Simulation summary

Formula  Symmetry  Method  Conduction-band effective mass [mₑ]
NiRuF5  C2/c  r²SCAN+U  7.30
AgCoScCl6  P-31c  r²SCAN+U  44.00
BaLaMgNbO6  F-43m  r²SCAN  2.60
FrBiTe2  R-3m  r²SCAN+rVV10  0.18
C10H18MnN4O10  C2/m  r²SCAN+U+rVV10  5.20
Na3PSe3S  R3c  r²SCAN  0.61
AsPO5  C2/c  r²SCAN  0.82
Ga4SnO7  Pmn21  r²SCAN  0.76